DFT results

BaGa2O4 (space group P-31m), (10-11) surface
functional: DFT-r2SCAN
γ_surf: 1.02 J/m2

(210)-oriented cubic Cs₂RbFeF₆ surface (space group Fm3̄m)
functional: r2SCAN+U
γ_surf: 0.41 J/m2

(011)-oriented orthorhombic CdIn₃SnP₅ surface (space group C222₁)
functional: r2SCAN+rVV10
γ_surf: 0.84 J/m2

Ca3WO6 (space group R-3), (11-20) surface
functional: r2SCAN+U
γ_surf: 1.03 J/m2